Within r2SCAN, tetragonal SnZrPb2O6 [P4/mmm, no. 123] is found to have a calculated minimum direct band gap of 2.937 eV.
Within HSE06, orthorhombic ordered GaP0.875As0.125 [Fmm2, no. 42] is found to have a calculated minimum direct band gap of 2.253 eV.
Within rVV10, monoclinic C4H10Cl2N10Zn [C2/c, no. 15] (at 12 GPa) is found to have a calculated minimum direct band gap of 4.119 eV.
Mg2CdZnTe4 [Cm] (-0.5% uniaxial strain along [001]) was studied in r2SCAN, where its calculated minimum direct band gap equals 1.944 eV.